formula; symmetry; case; theory; computed minimum vertical band gap [eV]
CCl2F3I; Cmce; [001] axis strained uniaxially by -2.4%; SOGGA11-X; 5.439